Calculated properties

We ran CCSD(T)//PBE0-D3(BJ) on the gas-phase reaction PEt3 + H2O → PEt2(OH) + C2H6 (remark: not checked against measurements) and found that its reaction enthalpy at 298 K is -35.3 kJ/mol.
We ran r2SCAN+rVV10 on wurtzite AlN with Ca on 4.17% of the cation sites and Ta on 2.08% of the cation sites (stress-free, one quasi-random Al45Ca2TaN48 cell, single domain) and found that its clamped-ion piezoelectric constant e33 is -0.45 C/m², its internal-strain part of the piezoelectric constant e33 is 2.05 C/m² and its clamped-ion elastic constant C33 is 448 GPa.
We ran PBEsol on r2SCAN+rVV10 geometries on the Pt(111)/w-Al0.86Sc0.14N(0001)/Pt(111) capacitor in short circuit (single-domain film of 8 cation layers, minority cations ordered in zigzag chains, sharp interfaces, fcc Pt electrodes strained to the film lattice) (remark: the same calculation in r2SCAN+rVV10 missed its lab check; includes any change in the interface's bonding) and found that its change in the electron barrier on polarization switching (pointing away from the electrode minus toward it) is -0.21 eV.
When atomic H adsorbed on fluorinated α-Al2O3(1-102), with 8.2 terminal F and 8.2 bridging F per nm² (areal density of adsorbates: 0.82 nm⁻²) is calculated with r2SCAN+rVV10 (remark: the surface is metastable, as it has a lower form), the shortest nonbonded distance from adsorbate H to surface F is 2.74 Å.